Simulation summary

orthorhombic GdNiGa4 (Cmcm, no. 63) | DFT (r2SCAN) | volume: 17.0 Å³ per atom
orthorhombic MgRhP (Pnma, no. 62) | DFT (r2SCAN) | volume: 14.7 Å³ per atom